Calculated properties

B-Nb2O5 [C2/c] (+1.6% uniaxial strain along [010], other dimensions held) was studied in GGA-PBE, where its effective mass of electrons equals 1.15 mₑ. Experiment gives unstrained Nb2O5 (phase not stated) an electron mass of 3 m_e (density-of-states).
Within GFN1-xTB (tight binding), CuPt-ordered InP0.5As0.5 (+0.5% uniaxial strain along [0001]) is found to have a strain energy of 0.141 meV atom⁻¹ and an applied uniaxial stress (σ > 0 for tension) of 0.346 GPa.
O6SnTi2 [C222] was studied in GGA-PBEsol (remark: doubtful), where its hole effective mass (harmonic mean over directions) equals 2.748 mₑ.
Within GGA-PBE, ordered PbZr0.5Ti0.5O3 [P4mm] (-2% biaxial strain in the (001) plane) is found to have a calculated E_g (direct) of 2.854 eV.